DFT results

missing O atom near the interface of amorphous ZrO₂ with amorphous Al₂O₃, 2.0 Å into the amorphous Al2O3 from interface 2, at a site bonded to 3 Al + 1 Zr | TASK (remark: one site in one model; a metastable level in HSE06; includes a wider rearrangement of the stack; not converged with the cell's size; a lower structure may be missing; the same calculation in HSE06 missed its lab check) | thermodynamic charge-state transition energy (+2/+1) measured from the valence band top of amorphous ZrO₂ 4.26 eV